Simulation summary

* TlIn₃SbBi₃ (Amm2, no. 38), +3% equibiaxial strain in (001): PBEsol DOS within ~0.2 eV of E_F 0.437 states/eV per atom
* RuGe (P63/mmc), started as wurtzite: r2SCAN average volume per atom 18.3 Å³ per atom